Relaxed structures from a DFT study of Sn on Ga's site near the interface of amorphous HfO2 on amorphous InGaZnO4

They can include metastable forms and reference structures, such as a clean host or a free molecule. Learned potentials proposed many of the starting structures, and made any amorphous part.

A periodic cell (Ga19Hf40In20O160SnZn20, net moment 1 μB), relaxed in r2SCAN:
260
Lattice="11 0 0 0 11 0 0 0 26.3517" pbc="T T T"
O 7.878 1.048 0.051
O 6.053 8.394 0.098
In 1.726 9.309 0.234
O 4.377 5.704 0.428
O 5.179 0.083 0.456
Ga 0.861 4.338 0.713
O 3.441 8.262 0.661
In 9.537 2.16 0.897
O 10.363 5.587 0.868
Zn 5.232 2.023 0.997
O 0.217 7.952 1.114
O 7.618 9.782 1.527
Zn 6.973 7.496 1.592
O 7.175 5.426 1.687
In 4.839 9.566 1.819
O 0.74 10.29 1.835
In 1.876 1.039 1.906
In 9.69 9.566 1.852
O 0.735 2.836 1.971
O 1.836 5.362 1.981
Zn 7.267 0.6 2.068
O 3.651 2.151 2.187
Ga 8.99 5.511 2.224
In 3.639 6.592 2.204
O 6.624 2.423 2.346
O 8.786 7.46 2.282
Ga 0.656 6.771 2.476
O 9.261 0.842 2.629
O 9.217 3.659 2.638
O 5.355 7.747 2.78
O 3.195 10.44 2.828
Zn 2.947 3.771 2.896
Zn 6.196 4.21 2.913
O 1.993 7.825 3.125
O 5.836 10.861 3.387
O 4.503 4.883 3.451
O 10.452 5.933 3.629
Ga 1.605 9.611 3.573
Zn 4.223 0.937 3.709
Zn 8.137 2.455 3.85
In 0.096 3.846 3.785
O 10.335 9.29 3.915
O 1.218 0.613 4.079
O 7.658 5.991 4.514
In 9.113 7.608 4.503
In 10.18 0.381 4.58
O 1.986 3.995 4.58
In 5.777 7.19 4.753
Ga 6.823 10.385 4.836
O 6.754 3.283 5.015
O 3.659 6.802 4.958
O 7.286 8.658 4.977
O 8.151 0.694 5.205
O 10.189 2.631 5.184
O 3.725 1.74 5.381
O 2.033 9.414 5.441
In 3.659 4.78 5.547
Ga 7.262 4.816 5.879
In 2.002 0.638 6.075
Zn 5.408 2.179 6.068
Ga 2.985 7.995 6.132
O 5.958 0.097 6.321
O 5.641 5.609 6.322
O 9.925 7.524 6.453
O 10.94 10.764 6.482
O 4.748 8.473 6.702
Zn 0.38 8.818 6.727
Ga 10.631 3.055 6.928
Ga 7.721 0.991 7.063
O 0.079 4.771 7.391
O 8.327 4.91 7.387
O 1.826 7.433 7.434
Ga 4.855 10.148 7.454
O 0.99 1.928 7.614
O 3.282 4.438 7.576
Ga 9.765 6.096 7.551
O 9.176 2.184 7.75
O 6.452 2.257 7.699
Zn 5.587 6.985 7.711
O 3.119 10.736 7.685
Zn 1.752 5.583 8.053
O 8.424 10.604 8.058
In 10.364 0.411 8.43
O 7.194 7.309 8.715
O 0.558 9.554 8.809
In 7.795 3.473 8.917
Zn 2.071 2.245 9.137
O 5.688 10.409 9.057
Ga 4.221 4.496 9.239
O 4.527 6.409 9.218
Ga 2.345 9.986 9.212
O 10.243 6.653 9.304
In 7.522 9.235 9.304
Zn 5.498 1.365 9.434
O 3.958 2.639 9.571
O 3.616 8.868 9.929
O 6.094 4.475 10.015
Ga 10.842 8.319 9.984
O 2.41 5.35 10.093
O 2.191 0.434 10.293
O 7.131 1.989 10.289
O 10.031 0.958 10.401
Ga 3.185 7.086 10.428
In 6.347 6.575 10.549
O 9.036 3.968 10.579
O 9.26 9.017 10.628
Ga 9.652 5.685 10.778
O 1.37 2.716 10.943
O 1.387 7.868 10.958
O 6.406 8.762 11.149
Ga 4.824 9.813 11.077
In 8.228 0.605 11.33
O 5.089 0.605 11.387
Zn 0.626 0.768 11.485
In 3.422 1.805 11.589
Ga 1.708 4.377 11.632
O 8.203 6.423 11.639
Zn 6.694 3.321 11.705
O 0.029 5.23 11.914
O 4.538 6.718 11.859
O 3.502 3.895 12.144
In 9.775 3.223 12.45
O 0.338 10.1 12.534
In 8.557 8.424 12.572
O 3.919 9.298 12.704
O 7.888 2.139 12.891
Ga 4.442 5.214 12.899
Sn 1.256 8.425 12.91
O 8.187 10.496 13.064
O 10.787 1.616 13.211
O 6.175 4.52 13.152
Zn 5.389 8.17 13.346
O 2.719 1.038 13.386
O 10.469 7.529 13.363
O 2.103 6.667 13.485
O 1.222 3.937 13.603
Zn 7.733 5.796 13.703
O 7.128 7.622 13.806
Zn 10.199 10.802 13.898
O 9.397 4.623 13.981
Hf 0.244 5.699 14.139
Zn 3.405 10.365 14.213
Hf 1.449 2.131 14.471
Hf 7.431 0.99 14.65
O 4.278 5.52 14.739
O 1.887 8.849 14.822
O 5.67 2.266 15.08
O 4.705 8.263 15.25
Hf 5.694 4.24 15.405
Hf 3.04 7.114 15.363
O 8.976 10.912 15.43
O 0.687 0.328 15.522
O 8.444 2.389 15.72
O 7.357 5.225 15.666
O 6.088 10.838 15.7
O 2.89 2.64 15.86
O 0.111 2.821 15.931
O 1.654 5.644 15.853
O 10.21 6.032 15.9
O 3.386 10.741 16.093
Hf 9.194 4.288 16.201
Hf 4.525 1.301 16.541
Hf 10.028 1.183 16.587
Hf 5.831 9.051 16.745
Hf 1.282 9.76 16.75
O 7.51 8.072 16.918
O 10.795 8.273 17.138
O 2.394 7.861 17.175
O 5.393 4.271 17.334
Hf 1.768 3.377 17.483
Hf 0.587 6.423 17.462
O 10.876 4.356 17.657
O 5.058 7.392 17.835
O 10.498 10.623 17.83
O 5.853 1.47 18.042
O 8.3 4.635 17.955
Hf 6.739 6.119 18.143
Hf 9.029 8.769 18.143
O 9.329 1.994 18.306
O 3.472 2.299 18.275
O 2.256 10.282 18.359
O 5.125 9.9 18.522
O 1.026 1.991 18.644
O 2.106 5.167 18.562
O 7.967 10.425 18.561
Hf 3.542 8.511 19.017
Hf 5.223 3.224 19.164
O 8.104 7.2 19.195
Hf 9.822 3.79 19.311
O 10.577 6.148 19.319
Hf 9.663 0.432 19.653
Hf 2.556 0.859 19.691
O 5.827 5.31 19.686
O 1.655 7.79 19.7
Hf 6.309 0.247 19.755
O 9.971 8.959 19.972
O 6.847 2.514 20.168
O 4.56 1.276 20.373
Hf 1.378 5.785 20.386
O 8.616 4.788 20.527
O 0.513 0.183 20.611
O 4.266 7.595 20.642
O 3.003 9.936 20.614
O 0.417 4.047 20.718
O 9.684 2.216 20.771
O 4.165 3.834 20.79
O 8.103 0.178 20.93
Hf 9.25 6.691 20.916
Hf 0.78 9.137 21.05
O 2.267 2.012 21.385
O 5.982 9.921 21.441
Hf 4.67 5.724 21.591
Hf 7.543 3.541 21.748
O 0.151 7.027 21.755
Hf 0.377 2.25 21.881
O 7.901 7.827 21.858
O 2.547 5.942 21.988
Hf 4.126 2.337 22.326
O 6.509 5.203 22.276
Hf 4.177 9.229 22.257
Hf 7.897 9.777 22.397
O 2.076 8.693 22.6
O 10.074 9.553 22.562
O 4.026 0.226 22.836
O 6.16 2.424 22.873
O 8.95 5.628 22.852
O 5.083 7.382 23.082
O 4.146 4.29 23.209
O 8.715 2.89 23.268
O 0.602 0.816 23.444
O 0.407 3.405 23.519
Hf 1.523 6.969 23.461
Hf 7.245 6.719 23.56
O 8.512 0.111 24.008
O 7.25 8.758 24.111
O 3.258 2.12 24.293
Hf 9.68 4.424 24.359
Hf 10.394 10.417 24.376
O 3.96 9.263 24.502
O 6.116 0.304 24.558
Hf 7.306 1.991 24.584
O 0.087 6.021 24.598
O 2.945 6.337 24.7
Hf 4.118 0.238 24.869
O 5.888 5.834 24.878
O 0.606 8.624 24.879
Hf 1.195 2.058 25.001
Hf 3.991 4.343 25.177
O 8.483 6.342 25.25
Hf 4.578 7.413 25.314
O 8.224 3.607 25.616
O 5.559 3.059 25.724
Hf 7.26 10.021 25.788
O 10.788 0.8 25.913
O 10.733 3.333 25.915
Hf 10.145 7.271 25.87
O 9.295 9.249 25.902
O 2.248 3.686 26.004
O 2.373 0.381 26.102
Zn 6.827 4.818 26.249

A periodic cell (Ga19Hf40In20O160SnZn20, charge +1), relaxed in r2SCAN:
260
Lattice="11 0 0 0 11 0 0 0 26.3517" pbc="T T T"
O 7.873 1.043 0.055
O 6.05 8.399 0.1
In 1.723 9.315 0.227
O 4.38 5.706 0.431
O 5.181 0.086 0.46
Ga 0.873 4.339 0.711
O 3.435 8.267 0.662
In 9.531 2.166 0.881
O 10.382 5.6 0.882
Zn 5.228 2.024 0.985
O 0.209 7.964 1.115
O 7.627 9.775 1.53
Zn 6.976 7.502 1.584
O 7.182 5.431 1.673
In 4.838 9.565 1.814
In 9.695 9.561 1.848
O 0.742 10.296 1.842
In 1.883 1.042 1.898
O 0.751 2.841 1.977
O 1.842 5.362 1.988
Zn 7.26 0.596 2.056
O 3.657 2.154 2.191
Ga 8.994 5.512 2.223
In 3.632 6.601 2.192
O 8.783 7.455 2.298
O 6.612 2.423 2.351
Ga 0.649 6.769 2.467
O 9.247 0.868 2.639
O 9.221 3.666 2.632
O 5.354 7.744 2.777
O 3.201 10.443 2.832
Zn 2.945 3.776 2.888
Zn 6.176 4.217 2.853
O 1.986 7.823 3.127
O 5.844 10.857 3.39
O 4.51 4.882 3.461
O 10.457 5.932 3.638
Ga 1.612 9.612 3.566
Zn 4.233 0.941 3.703
Zn 8.13 2.453 3.823
In 0.099 3.848 3.778
O 10.324 9.293 3.918
O 1.222 0.613 4.084
O 7.661 5.976 4.521
In 9.111 7.603 4.501
In 10.183 0.385 4.57
O 1.99 3.984 4.584
In 5.78 7.16 4.735
Ga 6.829 10.367 4.834
O 6.782 3.243 5.045
O 3.665 6.799 4.962
O 7.276 8.637 4.991
O 8.162 0.662 5.221
O 10.199 2.632 5.182
O 3.736 1.733 5.386
O 2.037 9.412 5.441
In 3.653 4.778 5.543
Ga 7.265 4.795 5.876
In 2.01 0.63 6.068
Zn 5.426 2.156 6.061
Ga 2.988 7.993 6.13
O 5.965 0.081 6.324
O 5.638 5.582 6.316
O 9.919 7.519 6.456
O 10.943 10.757 6.475
O 4.743 8.463 6.716
Zn 0.383 8.81 6.708
Ga 10.637 3.049 6.922
Ga 7.724 0.978 7.061
O 0.076 4.762 7.405
O 8.328 4.898 7.389
O 1.822 7.426 7.426
Ga 9.764 6.087 7.547
Ga 4.856 10.139 7.453
O 0.997 1.921 7.605
O 3.28 4.437 7.573
O 6.454 2.237 7.71
O 9.183 2.173 7.741
Zn 5.578 6.962 7.697
O 3.123 10.732 7.686
Zn 1.751 5.582 8.053
O 8.425 10.607 8.083
In 10.377 0.401 8.41
O 7.189 7.282 8.698
O 0.566 9.55 8.798
In 7.804 3.453 8.91
Zn 2.074 2.242 9.129
O 5.698 10.397 9.052
Ga 4.223 4.49 9.232
O 4.529 6.398 9.216
Ga 2.35 9.982 9.214
O 10.233 6.659 9.3
In 7.517 9.206 9.267
Zn 5.508 1.36 9.438
O 3.962 2.64 9.565
O 3.619 8.864 9.935
O 6.104 4.46 10
Ga 10.836 8.325 9.97
O 2.402 5.361 10.089
O 2.191 0.437 10.282
O 7.158 1.96 10.284
O 10.068 0.949 10.374
Ga 3.186 7.086 10.43
In 6.34 6.565 10.542
O 9.022 3.964 10.583
O 9.25 9.03 10.595
Ga 9.64 5.684 10.768
O 1.373 2.724 10.926
O 1.375 7.879 10.95
O 6.433 8.765 11.116
Ga 4.846 9.813 11.072
In 8.301 0.648 11.345
O 5.08 0.615 11.361
Zn 0.647 0.767 11.492
In 3.419 1.815 11.584
Ga 1.701 4.382 11.628
O 8.194 6.43 11.616
Zn 6.727 3.331 11.694
O 4.539 6.721 11.846
O 0.017 5.229 11.901
O 3.491 3.902 12.142
In 9.803 3.251 12.466
In 8.532 8.433 12.536
O 0.299 10.086 12.513
O 3.978 9.318 12.706
O 7.904 2.158 12.887
Ga 4.447 5.216 12.89
Sn 1.209 8.413 12.907
O 8.161 10.5 13.023
O 6.178 4.528 13.131
O 10.776 1.605 13.181
O 10.432 7.519 13.348
O 2.686 1.028 13.356
Zn 5.396 8.182 13.38
O 2.082 6.665 13.464
O 1.185 3.925 13.59
Zn 7.728 5.802 13.715
O 7.132 7.626 13.795
Zn 10.204 10.8 13.907
O 9.383 4.635 13.981
Hf 0.233 5.699 14.146
Zn 3.401 10.368 14.201
Hf 1.438 2.12 14.475
Hf 7.41 1 14.641
O 4.274 5.529 14.723
O 1.882 8.854 14.793
O 5.652 2.271 15.066
Hf 3.03 7.121 15.348
O 4.699 8.264 15.263
Hf 5.681 4.244 15.407
O 8.953 10.913 15.402
O 0.663 0.323 15.497
O 8.418 2.389 15.718
O 7.347 5.224 15.664
O 6.072 10.841 15.691
O 2.874 2.642 15.848
O 1.644 5.651 15.836
O 0.085 2.813 15.918
O 10.2 6.03 15.901
O 3.357 10.755 16.077
Hf 9.184 4.285 16.208
Hf 4.518 1.299 16.538
Hf 10.002 1.179 16.578
Hf 1.28 9.764 16.744
Hf 5.837 9.052 16.754
O 7.511 8.065 16.914
O 10.796 8.272 17.13
O 2.391 7.865 17.158
O 5.377 4.271 17.328
Hf 1.762 3.374 17.484
Hf 0.585 6.424 17.462
O 10.873 4.353 17.651
O 5.063 7.398 17.841
O 10.497 10.624 17.812
O 5.85 1.472 18.032
O 8.294 4.633 17.956
Hf 6.74 6.122 18.148
Hf 9.03 8.765 18.139
O 9.324 1.992 18.299
O 3.467 2.295 18.264
O 2.25 10.282 18.353
O 5.116 9.909 18.514
O 7.962 10.421 18.545
O 1.02 1.995 18.647
O 2.103 5.165 18.553
Hf 3.541 8.509 19.015
Hf 5.218 3.221 19.16
O 8.107 7.199 19.196
Hf 9.824 3.783 19.311
O 10.576 6.147 19.315
Hf 9.668 0.424 19.647
Hf 6.31 0.251 19.749
Hf 2.555 0.856 19.689
O 5.828 5.304 19.685
O 1.655 7.786 19.688
O 9.974 8.978 19.962
O 6.843 2.507 20.162
O 4.557 1.277 20.365
Hf 1.379 5.783 20.382
O 8.621 4.781 20.531
O 0.518 0.184 20.609
O 4.266 7.595 20.639
O 3.001 9.933 20.608
O 0.417 4.045 20.716
O 9.687 2.208 20.763
O 4.162 3.833 20.787
O 8.104 0.173 20.919
Hf 9.25 6.685 20.918
Hf 0.784 9.136 21.044
O 2.268 2.01 21.381
O 5.982 9.924 21.435
Hf 4.67 5.723 21.588
Hf 7.534 3.538 21.741
O 0.153 7.029 21.748
Hf 0.378 2.244 21.876
O 7.902 7.828 21.853
O 2.547 5.941 21.985
Hf 4.123 2.337 22.322
O 6.511 5.204 22.274
Hf 4.178 9.228 22.252
Hf 7.896 9.778 22.39
O 2.078 8.692 22.596
O 10.073 9.555 22.559
O 4.025 0.225 22.833
O 6.157 2.419 22.872
O 8.954 5.639 22.855
O 5.084 7.384 23.081
O 4.148 4.29 23.207
O 8.709 2.895 23.261
O 0.605 0.816 23.445
O 0.405 3.402 23.517
Hf 1.526 6.968 23.456
Hf 7.246 6.721 23.556
O 8.511 0.114 24.005
O 7.253 8.758 24.11
O 3.259 2.119 24.291
Hf 9.688 4.418 24.348
Hf 10.394 10.419 24.369
O 3.957 9.263 24.501
O 6.116 0.3 24.559
Hf 7.305 1.987 24.578
O 0.09 6.02 24.595
O 2.947 6.337 24.701
Hf 4.119 0.238 24.863
O 5.887 5.835 24.875
O 0.607 8.625 24.876
Hf 1.199 2.061 24.998
Hf 3.999 4.345 25.174
O 8.482 6.337 25.259
Hf 4.577 7.415 25.308
O 8.242 3.592 25.621
O 5.568 3.059 25.719
Hf 7.264 10.018 25.784
O 10.787 0.806 25.913
O 10.744 3.343 25.917
Hf 10.148 7.271 25.863
O 9.296 9.249 25.899
O 2.26 3.684 26.008
O 2.375 0.383 26.106
Zn 6.858 4.83 26.225

A periodic cell (Ga19Hf40In20O160SnZn20, charge +1), relaxed in r2SCAN:
260
Lattice="11 0 0 0 11 0 0 0 26.3517" pbc="T T T"
O 7.812 1.054 0.06
O 5.997 8.407 0.125
In 1.673 9.324 0.234
O 4.316 5.727 0.447
O 5.129 0.088 0.46
Ga 0.813 4.345 0.724
O 3.386 8.282 0.681
In 9.473 2.18 0.897
O 10.324 5.61 0.91
Zn 5.184 2.024 1.004
O 0.173 7.969 1.118
O 7.586 9.783 1.54
Zn 6.949 7.55 1.633
O 7.139 5.462 1.723
In 4.789 9.577 1.829
In 1.837 1.05 1.911
In 9.653 9.569 1.886
O 0.697 10.302 1.852
O 0.691 2.841 1.978
O 1.797 5.36 1.996
Zn 7.225 0.601 2.076
O 3.612 2.16 2.203
In 3.598 6.604 2.234
O 6.584 2.43 2.343
Ga 8.949 5.538 2.287
O 8.759 7.483 2.337
Ga 0.61 6.771 2.472
O 9.22 0.87 2.652
O 9.183 3.68 2.667
O 5.315 7.763 2.808
O 3.158 10.459 2.84
Zn 2.906 3.784 2.898
Zn 6.158 4.211 2.903
O 1.949 7.823 3.133
O 5.81 10.867 3.401
O 4.474 4.873 3.461
Ga 1.574 9.612 3.578
Zn 4.196 0.953 3.725
O 10.433 5.946 3.666
Zn 8.103 2.447 3.829
In 0.069 3.851 3.797
O 10.31 9.303 3.949
O 1.194 0.62 4.1
O 7.671 5.997 4.548
In 10.176 0.387 4.619
O 1.961 3.994 4.598
In 9.121 7.614 4.58
In 5.772 7.174 4.761
Ga 6.797 10.384 4.851
O 6.764 3.277 5.03
O 3.639 6.773 4.966
O 7.273 8.661 5.01
O 8.147 0.691 5.207
O 10.22 2.64 5.234
O 3.726 1.749 5.415
O 2.041 9.418 5.427
In 3.649 4.748 5.557
Ga 7.285 4.805 5.905
In 2.007 0.596 6.077
Zn 5.432 2.157 6.093
Ga 2.968 7.993 6.11
O 5.924 0.105 6.318
O 5.636 5.574 6.301
O 10.957 10.722 6.533
O 9.908 7.519 6.553
O 4.745 8.45 6.678
Zn 0.368 8.794 6.853
Ga 7.797 1.04 7.044
Ga 10.701 3.091 6.961
O 8.364 4.899 7.403
Ga 4.814 10.133 7.429
O 0.088 4.801 7.506
O 1.861 7.471 7.478
O 1.035 1.904 7.599
O 3.303 4.406 7.593
O 6.549 2.278 7.689
Ga 9.757 6.123 7.711
Zn 5.522 6.941 7.684
O 3.069 10.658 7.71
O 9.263 2.186 7.775
O 8.46 10.652 8.038
Zn 1.793 5.59 8.082
In 10.408 0.409 8.474
O 7.2 7.236 8.612
Zn 2.241 2.07 9.031
In 7.934 3.473 8.956
O 0.5 9.53 8.973
O 5.744 10.367 8.979
In 7.5 9.178 9.091
Ga 4.305 4.356 9.249
O 4.585 6.27 9.223
Ga 2.347 9.8 9.251
Zn 5.689 1.299 9.383
O 4.1 2.475 9.409
O 10.189 6.745 9.467
O 3.785 8.769 9.788
O 6.193 4.365 9.98
O 2.378 5.368 10.054
O 2.351 0.271 10.327
O 7.309 1.911 10.284
Ga 10.739 8.385 10.279
Ga 3.258 7.042 10.405
O 10.164 1.092 10.452
In 6.389 6.469 10.457
O 9.074 9.371 10.523
O 9.16 4.08 10.584
O 1.587 2.587 10.837
O 1.616 7.962 10.923
O 6.452 8.664 11.046
Ga 4.877 9.728 11.033
Ga 9.816 5.798 11.06
O 5.269 0.499 11.332
In 8.377 0.476 11.291
Zn 0.792 0.717 11.448
In 3.594 1.688 11.499
Ga 1.889 4.244 11.504
O 8.123 6.348 11.639
Zn 6.804 3.223 11.702
O 3.816 3.847 11.691
O 4.563 6.641 11.846
O 0.204 4.95 12.052
O 10.351 7.62 12.135
In 9.875 3.084 12.292
In 8.3 8.471 12.374
O 0.458 10.074 12.548
O 3.976 9.182 12.629
Ga 4.53 5.072 12.794
O 8.059 2.078 12.869
Sn 1.204 8.292 12.86
O 6.241 4.422 13.122
O 8.303 10.489 13.108
O 0.068 1.631 13.171
Zn 5.352 7.99 13.324
O 3.071 0.936 13.38
O 1.898 3.73 13.466
Zn 7.775 5.755 13.587
O 1.815 6.548 13.669
O 7.13 7.598 13.801
O 9.506 4.536 13.918
Zn 10.354 10.85 13.864
Zn 3.46 10.164 14.189
Hf 0.542 5.001 14.287
Hf 1.761 1.954 14.45
O 4.222 5.434 14.598
Hf 7.702 1.016 14.68
O 1.847 8.815 14.772
O 5.936 2.294 15.049
O 4.643 8.093 15.194
O 9.317 0.092 15.433
Hf 5.669 4.247 15.376
Hf 2.965 7.027 15.391
O 7.332 5.257 15.524
O 0.938 0.377 15.605
O 0.405 3.101 15.593
O 6.375 10.846 15.72
O 8.694 2.482 15.772
O 10.409 5.996 15.77
O 3.164 2.535 15.893
O 1.85 5.357 16.035
Hf 9.108 4.435 16.135
O 3.837 10.495 16.053
Hf 4.778 1.206 16.361
Hf 10.342 1.425 16.696
Hf 5.632 9.094 16.695
Hf 1.077 9.681 16.792
O 7.325 8.085 16.971
O 2.197 7.801 17.129
O 10.616 8.213 17.175
O 5.402 4.378 17.315
Hf 1.88 3.511 17.377
Hf 0.515 6.383 17.49
O 10.795 4.268 17.611
O 4.859 7.421 17.799
O 10.43 10.642 17.793
O 8.224 4.78 17.904
O 5.691 1.517 18.04
O 0.98 1.863 18.102
Hf 6.608 6.207 18.165
Hf 8.875 8.795 18.161
O 2.225 10.268 18.248
O 9.294 2.006 18.339
O 3.293 2.591 18.526
O 2.01 5.241 18.618
O 5.075 9.886 18.553
O 7.867 10.475 18.599
Hf 3.436 8.525 19.029
Hf 5.131 3.308 19.169
O 7.992 7.253 19.24
Hf 9.701 3.839 19.297
O 10.468 6.126 19.298
Hf 2.461 0.904 19.607
Hf 9.514 0.44 19.651
O 5.693 5.397 19.701
O 1.539 7.825 19.697
Hf 6.186 0.245 19.799
O 9.876 9.03 19.958
O 6.75 2.532 20.148
O 4.455 1.264 20.362
Hf 1.268 5.81 20.42
O 0.433 0.266 20.508
O 8.493 4.817 20.526
O 0.341 4.02 20.639
O 2.882 9.989 20.578
O 4.154 7.643 20.666
O 9.561 2.255 20.793
O 4.157 3.854 20.854
Hf 9.149 6.705 20.934
O 7.986 0.217 20.973
Hf 0.685 9.196 21.041
O 2.169 2.038 21.312
O 5.89 9.928 21.458
Hf 4.587 5.754 21.635
O 0.053 7.049 21.749
Hf 7.45 3.525 21.75
Hf 0.282 2.254 21.865
O 7.828 7.851 21.881
O 2.455 5.956 22.006
Hf 4.029 2.342 22.32
O 6.436 5.211 22.289
Hf 4.071 9.245 22.257
Hf 7.808 9.803 22.424
O 10.012 9.598 22.541
O 1.983 8.72 22.581
O 3.936 0.233 22.834
O 6.06 2.422 22.869
O 8.882 5.652 22.861
O 5.009 7.399 23.094
O 4.056 4.312 23.24
O 8.597 2.914 23.305
O 0.532 0.83 23.425
O 0.312 3.417 23.501
Hf 1.444 7.002 23.482
Hf 7.172 6.727 23.569
O 8.444 0.101 24.029
O 7.175 8.758 24.133
O 3.165 2.116 24.277
Hf 9.601 4.432 24.371
Hf 10.328 10.43 24.379
O 3.874 9.276 24.508
O 6.05 0.303 24.554
Hf 7.191 2.024 24.618
O 0.011 6.035 24.604
O 2.869 6.381 24.718
Hf 4.05 0.252 24.868
O 5.817 5.843 24.894
O 0.543 8.633 24.881
Hf 1.127 2.078 24.987
Hf 3.943 4.363 25.202
O 8.415 6.33 25.276
Hf 4.512 7.437 25.336
O 5.487 3.035 25.707
O 8.164 3.613 25.666
Hf 7.205 10.031 25.797
O 10.724 0.818 25.902
O 10.677 3.359 25.918
Hf 10.084 7.28 25.889
O 9.238 9.248 25.907
O 2.193 3.695 26.004
O 2.312 0.396 26.112
Zn 6.842 4.918 26.26
